## α-cristobalite SiO$_2$(101) surface with 4.9 single silanol groups per nm², band of the O-H stretch of weakly hydrogen-bonded OH bonded to Hf and Si (one mode per cell) at the reacting site after the step In-O-H* + HfCl4 → In-O-HfCl3* + HCl (earlier: InMe3 binds at O-H and loses Me as CH4, then H2O replaces the grafted group's Me with OH, releasing CH4 (twice)), 1.6 nm² surface cell
DFT-PBEsol results
remark: such values missed their lab check in r2SCAN+rVV10; another conformer than in r2SCAN+rVV10; the product may have lower forms
harmonic wavenumber: 3048 cm-1